According to HSE06, an O vacancy near the interface of monoclinic HfO2(001) on amorphous SiO2 (0.6 Å into the amorphous SiO2 from interface 1, at a site bonded to 1 Hf + 1 Si) (remark: one site in one model; this method missed its lab check) has a Fermi contact coupling of 177Hf at the atom carrying the most spin, charge state +1 of -24.9 MHz.